{"compound": "c-In2O3", "system": "defect pair of Mg at the In position and Al at the In position, charge 0, spin 1/2, on the In site with 6 O at a mean 2.18 Å and the In site with 6 O at a mean 2.19 Å, about C1 symmetry, nucleus: In with 6 O at 2.10 to 2.26 Å, 3.93 Å from the atom with the most spin", "method": "HSE", "remark": "a lower, rearranged state exists", "quadrupole coupling eQVzz/h of ¹¹⁵In [MHz]": 135, "field-gradient asymmetry η": 0.85, "net spin on the atom (in its Voronoi cell) [electrons]": -0.001, "net s spin on the atom (in its PAW sphere) [electrons]": -0.001, "net p spin on the atom (in its PAW sphere) [electrons]": -0.001}